Computed values

| formula | symmetry | method | shear modulus [GPa] | Young's modulus of elasticity [GPa] | experiment |
|---|---|---|---|---|---|
| HP3-silicon disulfide | - | r2SCAN | 22 | 53 | - |
| Rb2CuTaTe4 | Fddd | r2SCAN+rVV10 | 7 | 18 | - |
| Ca3(PO4)2 | R-3m | r2SCAN | 49 | 129 | Ca3(PO4)2 (hexagonal, R3c): Young's modulus 100 GPa (ceramic) |
| CuZr4Te8 | F-43m, no. 216 | r2SCAN | 20 | 53 | - |